compound & space group & case & method & remark & work function φ [eV] \\
\hline
MgScZr2 & Pmm2 & (110) surface, 5.1 Å film & DFT (PBEsol) & - & 3.71 \\
CrRu3 & P63/mmc & (0001) surface, 8.4 Å film & DFT (r2SCAN) & - & 4.75 \\
CaPtAs & P-6m2 & (11-20) surface, 6.3 Å film & SG4 & - & 3.49 \\
FeRuTi6 & - & slab cut parallel to the (100) plane, about 11 Å thick ({110} on the underlying tetragonal axes), with Co for the outermost Fe & DFT (r2SCAN) & - & 4.15 \\
Ga3NiMg2 & - & slab cut parallel to the (010) plane, about 8 Å thick (on the ordered crystal's own axes), with Li for the outermost Mg & DFT (r2SCAN) & - & 3.30 \\
AgInZrTe3 & P21/m & (010) surface, 10.2 Å film & mBEEF & - & 4.88 \\
LaCaSi2 & - & slab cut parallel to the (001) plane, about 13 Å thick (on the ordered crystal's own axes) & hybrid DFT (HSE06) & - & 3.75 \\
Ti3Se4 (110) & C2/m & 16.6 Å film & optB88-vdW & - & 4.76 \\
Au6SrSi (10-10) & R-3m & 3.9 Å film & vdW-DF2 & - & 4.24 \\
Mo6Ta (100) & I4/mmm & 6.3 Å film & r²SCAN+SOC & doubtful: the cells may differ in a second way, such as a distortion that only some of them made, so their differences needn't come from the stated change & 3.88 \\
Rh2ScSi (100) & I4/mmm & 4.1 Å film & DFT (PBEsol) & - & 3.81 \\
Mo4NbTa2Ti (11-20) & R-3m & 6.8 Å film & DFT (PBEsol) & - & 4.75 \\